Relaxed structures from a DFT study of MeOH adsorbed on bare GaP(110)

They can include metastable forms and reference structures, such as a clean host or a free molecule. Learned potentials proposed many of the starting structures, and made any amorphous part.

A slab (CGa30H4OP30), relaxed in r2SCAN+rVV10 with the first 24 atoms held:
66
Lattice="11.5331 0 0 0 10.8735 0 0 0 25" pbc="T T F"
P 1.923 1.507 5
P 5.767 1.509 5
P 9.61 1.507 5
P 1.922 6.945 5.001
P 5.767 6.945 5
P 9.611 6.945 5.001
Ga 0 0.376 5.609
Ga 3.845 0.375 5.609
Ga 7.688 0.375 5.609
Ga 0 5.812 5.609
Ga 3.845 5.813 5.609
Ga 7.689 5.813 5.609
Ga 1.923 2.694 7.054
Ga 5.767 2.695 7.055
Ga 9.611 2.694 7.054
P 0 4.058 7.123
P 3.844 4.06 7.124
P 7.689 4.06 7.124
Ga 1.922 8.131 7.055
Ga 5.767 8.131 7.055
Ga 9.611 8.131 7.055
P 0 9.496 7.125
P 3.844 9.496 7.125
P 7.689 9.496 7.125
Ga -0.001 0.005 9.05
Ga 3.841 0.012 9.041
Ga 7.687 0.006 9.047
P 5.767 1.386 9.046
Ga 0.004 5.431 9.049
Ga 3.84 5.431 9.048
Ga 7.697 5.437 9.046
P 1.921 6.814 9.046
P 5.769 6.804 9.035
P 9.617 6.817 9.048
P 1.919 1.386 9.05
P 9.608 1.387 9.05
P 3.842 9.511 10.937
Ga 5.77 2.683 11.048
Ga 9.609 2.705 11.042
P 0.01 4.048 10.972
P 3.843 4.042 10.967
P 7.68 4.073 10.977
Ga 1.931 8.139 11.027
Ga 5.751 8.147 10.988
Ga 9.611 8.142 11.03
P 0.004 9.499 10.974
P 7.686 9.5 10.972
Ga 1.93 2.662 11.07
Ga 0.023 0.373 12.504
Ga 7.697 0.389 12.488
Ga 3.805 5.794 12.469
Ga 7.692 5.829 12.493
Ga 11.518 5.803 12.478
Ga 3.878 0.206 12.668
P 1.954 1.473 13.111
P 5.779 1.511 13.085
P 9.626 1.508 13.091
P 1.903 6.941 13.088
P 5.729 6.948 13.055
P 9.609 6.959 13.098
H 4.563 8.902 13.942
O 4.006 9.676 14.18
C 4.279 10.074 15.539
H 5.314 10.404 15.643
H 3.606 0.025 15.761
H 4.072 9.235 16.2

A slab (CGa30H4OP30), relaxed in r2SCAN+rVV10 with the first 24 atoms held:
66
Lattice="11.5331 0 0 0 10.8735 0 0 0 25" pbc="T T F"
P 1.923 1.507 5
P 5.767 1.509 5
P 9.61 1.507 5
P 1.922 6.945 5.001
P 5.767 6.945 5
P 9.611 6.945 5.001
Ga 0 0.376 5.609
Ga 3.845 0.375 5.609
Ga 7.688 0.375 5.609
Ga 0 5.812 5.609
Ga 3.845 5.813 5.609
Ga 7.689 5.813 5.609
Ga 1.923 2.694 7.054
Ga 5.767 2.695 7.055
Ga 9.611 2.694 7.054
P 0 4.058 7.123
P 3.844 4.06 7.124
P 7.689 4.06 7.124
Ga 1.922 8.131 7.055
Ga 5.767 8.131 7.055
Ga 9.611 8.131 7.055
P 0 9.496 7.125
P 3.844 9.496 7.125
P 7.689 9.496 7.125
Ga 0.008 0.003 9.045
P 1.928 1.382 9.048
P 5.766 1.378 9.044
P 9.612 1.37 9.037
Ga 3.842 5.441 9.049
Ga 7.688 5.446 9.045
Ga 11.531 5.439 9.047
P 5.763 6.819 9.049
P 9.613 6.821 9.043
Ga 7.685 10.869 9.046
P 1.918 6.822 9.051
Ga 3.848 10.869 9.051
P 7.689 4.08 10.949
Ga 1.92 2.706 11.03
Ga 5.779 2.707 11.018
Ga 9.594 2.71 10.995
P 3.847 4.061 10.974
P 11.528 4.064 10.976
Ga 1.919 8.141 11.041
Ga 9.618 8.118 11.043
P 3.855 9.482 10.972
P 7.687 9.471 10.958
P 11.526 9.512 10.974
Ga 5.775 8.093 11.068
Ga 7.66 0.345 12.46
Ga 0 0.389 12.495
Ga 3.822 0.364 12.477
Ga -0.001 5.828 12.494
Ga 3.859 5.812 12.501
Ga 7.725 5.648 12.688
P 1.918 1.522 13.1
P 5.755 1.492 13.07
P 9.57 1.505 13.059
P 1.932 6.947 13.091
P 5.79 6.907 13.114
P 9.621 6.96 13.082
H 8.354 3.457 14.025
O 7.962 4.324 14.262
H 6.178 3.638 15.105
C 7.067 4.203 15.387
H 6.8 5.215 15.679
H 7.591 3.707 16.203

A slab (CGa30H4OP30), relaxed in r2SCAN+rVV10 with the first 24 atoms held:
66
Lattice="11.5331 0 0 0 10.8735 0 0 0 25" pbc="T T F"
P 1.923 1.507 5
P 5.767 1.509 5
P 9.61 1.507 5
P 1.922 6.945 5.001
P 5.767 6.945 5
P 9.611 6.945 5.001
Ga 0 0.376 5.609
Ga 3.845 0.375 5.609
Ga 7.688 0.375 5.609
Ga 0 5.812 5.609
Ga 3.845 5.813 5.609
Ga 7.689 5.813 5.609
Ga 1.923 2.694 7.054
Ga 5.767 2.695 7.055
Ga 9.611 2.694 7.054
P 0 4.058 7.123
P 3.844 4.06 7.124
P 7.689 4.06 7.124
Ga 1.922 8.131 7.055
Ga 5.767 8.131 7.055
Ga 9.611 8.131 7.055
P 0 9.496 7.125
P 3.844 9.496 7.125
P 7.689 9.496 7.125
Ga 7.696 0 9.046
P 1.922 1.378 9.047
P 5.768 1.368 9.035
P 9.616 1.38 9.048
Ga 3.843 5.449 9.039
Ga 7.687 5.442 9.047
Ga 11.532 5.441 9.048
P 5.768 6.824 9.047
Ga 3.839 10.868 9.048
P 1.919 6.821 9.05
P 9.608 6.823 9.051
Ga 0.004 10.868 9.051
P 3.845 4.078 10.933
Ga 1.935 2.707 11.025
Ga 5.751 2.71 10.988
Ga 9.61 2.705 11.029
P 0.003 4.061 10.973
P 7.685 4.063 10.974
Ga 9.608 8.141 11.043
P 0.01 9.484 10.974
P 3.842 9.477 10.966
P 7.68 9.509 10.977
Ga 1.93 8.096 11.07
Ga 5.77 8.117 11.052
Ga 3.808 0.354 12.468
Ga 7.693 0.389 12.493
Ga 11.517 0.366 12.48
Ga 0.015 5.809 12.501
Ga 7.69 5.825 12.493
Ga 3.875 5.641 12.671
P 1.906 1.504 13.085
P 5.73 1.507 13.055
P 9.609 1.523 13.099
P 1.948 6.905 13.113
P 5.773 6.947 13.089
P 9.621 6.944 13.092
H 4.572 3.429 13.973
O 4.007 4.214 14.144
C 3.551 4.26 15.507
H 2.947 5.159 15.602
H 2.94 3.381 15.711
H 4.401 4.311 16.186
